Simulation summary

[PBE+U] Li₂MnF₄ (lithium manganese fluoride) in Cmmm, orthorhombic, ε_biax = +1% in the (001) plane: net moment = 0.7 μB per atom
[PBEsol] Ag-Co-Sn compound Ag₅CoSn₂ in Pmm2, orthorhombic, at 2.5 GPa: density of states at the Fermi level = 0.578 states/eV per atom, spin polarisation near the Fermi level = -52.81 %, largest spin moment on one atom = 1.180 μB
[RPBE] Zr₂SSe₃, 2D form (remark: doubtful): mean electron mass = 0.44 electron masses
[PET-OMat-S (machine-learned potential)] Ga₂Al₂N₃Sb in P3m1, trigonal: volume = 15 Å³ per atom
[PBEsol] Sc2InAlN4 in Pmmm, at 10 GPa: hole mass (harmonic mean over directions) = 0.424 m_e
[SCAN] HfSi2O6 in C2, +1.6% biaxial strain in the (001) plane: calculated smallest direct gap = 5.909 eV
[PBE+D3(BJ)] Se (elemental selenium) in P3₁21, trigonal, +1% axial strain in the [0001] direction: lattice constant a = 4.042 Å, lattice constant c = 5.182 Å, density = 5.365 g/cm³, mean distance to the nearest neighbour = 2.446 Å, shortest distance from Se to its first shell of neighbours = 2.446 Å, longest distance from Se to its first shell of neighbours = 2.446 Å [expt.: unstrained Se (gray hexagonal, P3121): a = 4.366, c = 4.954 Å; unstrained Se (α, blue, hexagonal, P3121): density = 4.79 g/cm³ (293 K)]
[LDA (VWN)] NbWS2Se2 in P-6m2, +2% biaxial strain in the (0001) plane, other dimensions held: density of states within about 0.2 eV of the Fermi level = 0.510 states/eV per atom
[PBEsol] Y2O3 in P6/mmm: static permittivity = 11 [expt.: Y2O3 (Ia-3): static permittivity = 15 (approximate value)]
[PET-OMat-S (machine-learned potential)] AuAlSe2 in R3m: shear modulus (Hill average) = 7.73 GPa, Young's modulus (Hill average) = 21.01 GPa, elastic constant C11 = 92.93 GPa, elastic constant C12 = 76.94 GPa, elastic constant C13 = 3.61 GPa, elastic constant C33 = 9.58 GPa
[PET-OMat-S (machine-learned potential)] Zn₄GeBr₄ in P4̄3m, cubic: energy of formation = -0.3 eV per atom
[PBE] AuCuNiSn in Pmm2 (remark: doubtful: it includes the strain energy of another functional's geometry): energy of formation = 0.0 eV per atom